Simulation summary

Ca on Hf's site next to a vacancy of O in monoclinic HfO2 (space group P21/c) (charge -1, spin 1/2, on the O site with 3 Hf at a mean 2.08 Å, about C1 symmetry) was studied in PBEsol on HSE06 geometries, where its net spin magnetization summed over all Ca sites equals 0.12 electrons, its net spin magnetization summed over all Hf sites equals 0.56 electrons and its net spin magnetization summed over all O sites equals 0.31 electrons.